Computed values

Calculations on DyGeMn2Si [I4mm, tetragonal] with DFT-PBEsol yield a density of states within about 0.2 eV of the Fermi level of 1.848 states/eV per atom, a spin polarisation near the Fermi level of -74.42 % and a largest spin moment on one atom of 4.726 μB.
With DFT-PBEsol, we obtain for Hf3N3Zr [R3m, rhombohedral] a density of states within about 0.2 eV of the Fermi level of 0.623 states/eV per atom.
Calculations on Se2SnTa [P-6m2, hexagonal] (uniaxially strained by -2.25% along [1-100], zero transverse strain) with DFT (LDA) yield a density of states within about 0.2 eV of the Fermi level of 0.408 states/eV per atom and a mean Fermi velocity of 5.084 10⁵ m/s.
Calculations on fluorite-type platinum dialuminide [Fm-3m, cubic] (+3.38% shear deformation between [001] and [110]) with DFT-HSE06 yield a density of states within about 0.2 eV of the Fermi level of 0.337 states/eV per atom, a mean Fermi velocity of 11.58 10⁵ m/s, an energy relative to the unstrained cell of 4.385 meV/atom and a shear stress of 2.020 GPa.
Calculations on rock-salt zirconium mononitride [Fm-3m, cubic] (-0.8% (110) biaxial strain) with DFT (LDA) yield a density of states within about 0.2 eV of the Fermi level of 0.315 states/eV per atom, a mean Fermi velocity of 10.54 10⁵ m/s, an energy relative to the unstrained cell of 2.437 meV/atom and a mean in-plane stress, positive in tension of -4.275 GPa.
Calculations on PtS2Se2Sn [P-3m1, trigonal] (-1% (0001) biaxial strain) with rev-vdW-DF2 yield a density of states within about 0.2 eV of the Fermi level of 0.134 states/eV per atom, an energy relative to the unstrained cell of 1.822 meV/atom and a mean in-plane stress, positive in tension of -1.325 GPa.
Calculations on CoMo2Ti3 [P4/mmm, tetragonal] with PBEsol+SOC yield a density of states within about 0.2 eV of the Fermi level of 1.144 states/eV per atom, a largest spin moment on one atom of 0.489 μB and a largest orbital moment on one atom, in size of 0.027 μB.
With DFT-PBEsol, we obtain for GaRh2Ti [P4/mmm, tetragonal] a density of states within about 0.2 eV of the Fermi level of 0.704 states/eV per atom, a mean Fermi velocity of 3.853 10⁵ m/s, a shear modulus (Hill average) of 75.71 GPa, a Young's modulus (Hill average) of 203.0 GPa, an elastic constant C11 of 327.1 GPa and an elastic constant C12 of 122.0 GPa.
Calculations on A15 V3Au [Pm-3n] (+1.6% biaxial strain in the (110) plane, other dimensions held) with DFT-r2SCAN yield a density of states within about 0.2 eV of the Fermi level of 1.649 states/eV per atom, an energy relative to the unstrained cell of 10.04 meV/atom and a mean in-plane stress, positive in tension of 6.855 GPa.
Calculations on hexagonal Ni3Sn (-2.4% [1-100] uniaxial strain) with r²SCAN+SOC yield a density of states within about 0.2 eV of the Fermi level of 0.573 states/eV per atom, an energy relative to the unstrained cell of 5.364 meV/atom and a uniaxial stress, positive in tension of -5.574 GPa.
Calculations on MoRuTaV [P4mm, tetragonal] (+1.5% (100) biaxial strain) with r²SCAN+SOC yield a density of states within about 0.2 eV of the Fermi level of 0.398 states/eV per atom, a mean Fermi velocity of 3.706 10⁵ m/s, an energy relative to the unstrained cell of 10.63 meV/atom and a mean in-plane stress, positive in tension of 7.301 GPa.
Calculations on CoNb2Ru3 [R-3m, rhombohedral] with DFT-r2SCAN yield a density of states within about 0.2 eV of the Fermi level of 1.178 states/eV per atom, a shear modulus (Hill average) of 103.1 GPa, a Young's modulus (Hill average) of 274.4 GPa, an elastic constant C11 of 416.8 GPa, an elastic constant C12 of 231.0 GPa and an elastic constant C13 of 171.9 GPa.